{"formula": "CdSnS2", "sg": "P4mm", "xc": "DFT-LDA", "mean Fermi speed [10⁵ m/s]": 3.877}
{"formula": "Ga2NSb", "sg": "P3m1", "xc": "DFT (PBEsol)", "remark": "doubtful", "mean Fermi speed [10⁵ m/s]": 4.747}
{"formula": "ordered Hf0.5Ti0.5Si", "sg": "Cmmm", "xc": "DFT (PBE)", "remark": "doubtful", "mean Fermi speed [10⁵ m/s]": 3.777}
{"formula": "CdSiSb2", "sg": "P4/mmm", "xc": "DFT (PBE)", "remark": "doubtful", "mean Fermi speed [10⁵ m/s]": 8.930}
{"formula": "hcp Ir", "sg": "P6_3/mmc", "xc": "DFT-LDA", "remark": "doubtful", "mean Fermi speed [10⁵ m/s]": 5.546}
{"formula": "AuCu3-type YIn3", "xc": "DFT (PBE)", "remark": "doubtful", "mean Fermi speed [10⁵ m/s]": 6.619}
{"formula": "EuGeP2", "sg": "P3m1", "xc": "DFT (PBEsol)", "mean Fermi speed [10⁵ m/s]": 1.450, "largest atomic spin magnetic moment [μB]": 6.458}
{"formula": "GaAlNSb", "sg": "P3m1", "xc": "DFT-LDA", "remark": "doubtful", "mean Fermi speed [10⁵ m/s]": 5.409}
{"formula": "Ga", "sg": "Cmce", "xc": "WC", "remark": "doubtful", "mean Fermi speed [10⁵ m/s]": 7.304}
{"formula": "L10 AuCu", "case": "pressure: 1.5 GPa", "xc": "DFT (PBE)", "remark": "doubtful", "mean Fermi speed [10⁵ m/s]": 10.98}
{"formula": "ordered Ta0.5Nb0.5Ir", "sg": "P4/mmm", "xc": "DFT (PBE)", "remark": "doubtful", "mean Fermi speed [10⁵ m/s]": 5.303}
{"formula": "AgIn2", "sg": "P6/mmm", "xc": "DFT (PBEsol)", "mean Fermi speed [10⁵ m/s]": 11.64}
{"formula": "NiTi2", "sg": "Fm-3m", "xc": "WC", "remark": "doubtful", "mean Fermi speed [10⁵ m/s]": 2.033}
{"formula": "α-Zr", "case": "+1.5% biaxial strain parallel to (10-10)", "xc": "DFT (r2SCAN)", "remark": "doubtful", "mean Fermi speed [10⁵ m/s]": 3.341, "strain energy E_s [meV per atom]": 5.382}
{"formula": "NiAl2", "sg": "P-3m1", "case": "-0.8% uniaxial strain parallel to [0001]", "xc": "optB88-vdW", "remark": "doubtful", "mean Fermi speed [10⁵ m/s]": 5.887}
{"formula": "hcp Mg", "sg": "P63/mmc", "xc": "RPBE", "remark": "doubtful", "mean Fermi speed [10⁵ m/s]": 9.159}
{"formula": "GaAlNAs", "sg": "Pmm2", "case": "+1.5% uniaxial strain along [100]", "xc": "DFT-LDA", "mean Fermi speed [10⁵ m/s]": 3.738, "strain energy E_s [meV per atom]": 0.722, "applied uniaxial stress (σ > 0 for tension) [GPa]": 0.698}
{"formula": "NiAgPt2", "sg": "R-3m", "case": "on the lattice of NiAgCu2", "xc": "DFT (PBEsol)", "mean Fermi speed [10⁵ m/s]": 3.639, "spin polarization P close to the Fermi level [%]": -54.65, "largest atomic spin magnetic moment [μB]": 0.673, "directionally averaged bare plasma frequency [eV]": 6.587, "unscreened plasma energy in the basal plane [eV]": 7.405, "unscreened plasma frequency along c [eV]": 4.525}
{"formula": "MgAl", "sg": "R-3m", "xc": "PW91", "remark": "doubtful", "mean Fermi speed [10⁵ m/s]": 11.99}
{"formula": "NbCu", "sg": "P6_3/mmc", "xc": "DFT (r2SCAN)", "mean Fermi speed [10⁵ m/s]": 2.780}
{"formula": "HfAgGa2", "sg": "P4/mmm", "case": "+3% biaxial strain parallel to (001)", "xc": "DFT (r2SCAN)", "mean Fermi speed [10⁵ m/s]": 7.479, "mean in-plane normal stress in the tension-positive convention [GPa]": 4.464}
{"formula": "Pd3Cu", "sg": "Cmmm", "xc": "WC", "remark": "doubtful", "mean Fermi speed [10⁵ m/s]": 3.314}
{"formula": "L12 LuAl3", "sg": "Pm-3m", "case": "+2% biaxial strain in the (001) plane, other dimensions held", "xc": "WC", "remark": "doubtful", "mean Fermi speed [10⁵ m/s]": 6.836}
{"formula": "PtZn", "sg": "P6_3/mmc", "xc": "revTPSS", "mean Fermi speed [10⁵ m/s]": 5.484}